Calculated properties

RPBE//rev-vdW-DF2 gives the dissociation step *CH2NH → *CH2 + *NH on the (111) facet of Rh (remark: not checked against measurements) a reaction energy (each species adsorbed separately) of -0.19 eV.
rev-vdW-DF2 predicts that the elementary step AlH2* + CuCl* → AlH2Cl* + Cu* on Al-terminated θ-CuAl2(001) (remark: the saddle is only one stage's, and another may be higher; DFT didn't follow the whole path) has a Cu-Cl distance in the transition state (breaking bond) of 2.16 Å, a Al-Cl distance in the transition state (forming bond) of 3.28 Å, a magnitude of the transition state's imaginary frequency (rigid slab) of 54 cm-1, a net Bader charge on the adsorbate in the transition state of -1.54 e and a zero-point correction to the forward barrier of 0.00 eV.
RPBE//rev-vdW-DF2 gives Br-precovered (8.8 atoms/nm²), Si-terminated C54-TiSi2(111) with adsorbed Si3H8 (1.36 nm² cell) (remark: the same calculation in rev-vdW-DF2 missed its lab check on clean surfaces; the surface itself rearranges; the layer rearranges into a lower form than its reference; it may split as it lands; the search may have missed a lower arrangement of the layer; may include a further rebuilding of the surface; the layer is metastable) an adsorption energy (negative if bound) of 0.18 eV.
HSE06 on r²SCAN geometries gives an O atom (bonded to 1 In, 1 Ga and 2 Zn at 1.84 to 2.30 Å) in low-density amorphous structure of InGaZnO4 at 4.75 grams per cubic centimetre (defect-free, quenched sample 3) (remark: such values missed their lab check; a learned potential made the glass; the sign means little, as η is near 1) a quadrupole coupling C_Q of ¹⁷O of -1.62 MHz.
harmonic transition-state theory on rev-vdW-DF2 gives the reaction MoCp(CO)2(NO)* + H* → Mo(CO)2(NO)* + CpH* on Mo(321) (remark: this method missed its lab check on barriers; only an estimate, as no saddle converged; further bonds break past the saddle) a log10 of the forward rate constant in s⁻¹ (200 °C, per site at unit coverages) of 0.7, a log10 of the forward rate constant in s⁻¹ (300 °C, per site at unit coverages) of 3.0, a log10 of the forward rate constant in s⁻¹ (400 °C, per site at unit coverages) of 4.6 and a log10 of the backward rate constant in s⁻¹ (300 °C, per site at unit coverages) of 5.5.
rev-vdW-DF2 gives the Si-terminated Mo3Si(110) slab with Mo substituted at one Si site 3.2 Å below the surface a height of Mo above the clean surface's top atoms of -3.16 Å, a displacement of Mo from the lattice site of 0.07 Å, a distance from Mo to the nearest Mo of 2.67 Å, a Bader charge of Mo of 0.00 e and a largest displacement of a host atom of 0.09 Å.
HSE06 on r²SCAN geometries predicts that an O atom (bonded to 1 In and 2 Ga; 2.60 Å from the defect) at interstitial H (charge -1; as H on metal; nearest metals Zn at 1.6 Å, Zn at 1.7 Å, Ga at 2.3 Å, Zn at 2.8 Å and In at 3.1 Å) in amorphous In-Ga-Zn oxide (In:Ga:Zn = 1:3:6) (remark: such values missed their lab check; a learned potential made the glass; usually not the lowest form at this charge) has a quadrupole coupling C_Q of ¹⁷O of 5.56 MHz.
r²SCAN on HSE06 geometries gives the P-P pair (P(Si)–P(Si)) in β-Si3N4 (P6_3/m) (charge -1, spin 1/2, about C1 symmetry, nucleus: P with 2 N at 1.73 to 1.76 Å, part of the defect and with the most spin) (remark: this charge is never the stable one; the isotropic part lacks core polarization) an isotropic ³¹P hyperfine coupling a of 443 MHz and an axial ³¹P hyperfine coupling b (A∥ = a + 2b) of 259 MHz.
transition-state theory on optB88-vdW//r²SCAN+rVV10 predicts that the reaction [C5H7O2]* + Ru(dmbd)(CO)3 → [C5H7O2]Ru(dmbd)(CO)2* + CO (Ru(dmbd)(CO)3 = tricarbonyl(2,3-dimethylbutadiene)ruthenium) at a full inhibitor layer of acetylacetone (enol) (bound by Hacac → C5H7O2* + ½ H2; 2.5 per nm²), less one molecule per cell, on bare ruthenium(0001) (1.57 nm² cell, gas at 10 Pa) (remark: not checked against measurements; from a constrained structure, not a true saddle; the products lie above the transition state; the top may be a constrained point on the way into the layer; with estimated vibrations) has a log10 of the rate constant of the reaction from the adsorbed state in s⁻¹ (250 °C) of 8.5.
HSE06 predicts that tetragonal (P42/nmc) ZrO2 with La on 18.8% of the cation sites and compensating vacancies on 4.69% of the O sites (stress-free, one quasi-random Zr26La6O61 cell) (remark: not checked against measurements; the tetragonal cell is distorted, and is tetragonal only on average; nearer to cubic than to tetragonal) has a computed band gap (counting any defect levels) of 5.3 eV.
RPBE-D3//r²SCAN+rVV10 gives benzene adsorbed on Si0.5Ge0.5(100)-(2×1), with one H on each dimer atom (coverage 0.82 per nm², intact) (remark: not checked against measurements; one random arrangement of the alloy) an adsorption energy (negative if bound) of -0.31 eV.
LDA gives wurtzite AlN co-doped with Zn (8.33% of cation sites) and Si (8.33% of cation sites) ((0001) film at +1% biaxial strain, one quasi-random Al40Zn4Si4N48 cell, uniform polarization reversal through the layered hexagonal structure) (remark: not checked against measurements) a switching barrier of 351.1 meV per formula unit, an energy of the reversed state relative to the start, with the dopants left in place of 0.6 meV per formula unit and a spontaneous polarization (half the charge switched along c) of 132.8 μC/cm².
HSE06 on r²SCAN geometries predicts that N interstitial at the perfect screw dislocation in Si (Fd-3m) (Burgers vector 1/2⟨110⟩, line along ⟨110⟩, core structure: glide set, reconstructed with a double period, one defect per 15.4 Å of line) (remark: the same calculation in r2SCAN missed its lab check) has a binding energy to the dislocation (positive if they attract, charge 0) of 1.95 eV, a binding energy to the dislocation (positive if they attract, charge +1) of 1.78 eV and a binding energy to the dislocation (positive if they attract, charge -1) of 2.05 eV.
r²SCAN gives O interstitial at the coincidence-site-lattice interface between RuAl(110) and Ti-terminated TiN(111) (one solute atom per 1.64 nm², matched at 13:21 surface cells, rotated by 11.3°, TiN strained by 1.7% and -1.2%) (remark: not checked against measurements; an idealized interface, with no sites tried inside the TiN; the conductor would break within itself first) a free-surface segregation energy from an interstitial site in bulk RuAl (negative if bound) (solute on the TiN fracture surface) of -4.65 eV.
LAK on r²SCAN geometries predicts that an In atom (neighbours O at 2.16, 2.19, 2.21, 2.21, 2.25 and 2.31 Å; nearest metal Zn at 3.04 Å; 4.95 Å from the defect) at an O vacancy holding one H (charge 0; as H on metal; the missing O was bonded to 1 In and 3 Zn; nearest metals Zn at 1.7 Å, In at 1.9 Å, Zn at 2.1 Å, Zn at 2.6 Å and Zn at 3.5 Å) in amorphous indium gallium zinc oxide with an atomic ratio of In:Ga:Zn = 1:1:2 (remark: not checked against measurements; a learned potential made the glass; it may ionize in a larger cell; the isotropic part lacks core polarization; this form is never the stable one in HSE06) has an isotropic ¹¹⁵In hyperfine coupling of 133 MHz, a principal ¹¹⁵In hyperfine value (smallest in size) of 130 MHz, a principal ¹¹⁵In hyperfine value (middle in size) of 131 MHz and a principal ¹¹⁵In hyperfine value (largest in size) of 139 MHz.
rev-vdW-DF2 predicts that OH/Pt(111) (1.29 nm² cell) (remark: at best metastable in rev-vdW-DF2) has a mean formation energy per adsorbate (7.0 per nm², against H2O(g) and H2(g)) of 0.45 eV and a mean formation energy per adsorbate (15.5 per nm², against H2O(g) and H2(g)) of 0.58 eV.